Computed values

| compound | symmetry | system | functional | conduction-band effective mass [mₑ] |
|---|---|---|---|---|
| PbCdTe2 | P3m1 | at 1 GPa | DFT-LDA | 0.28 |
| Na2ZnSiO4 | Pc | -2.4% biaxial strain in the (001) plane | r2SCAN meta-GGA | 0.43 |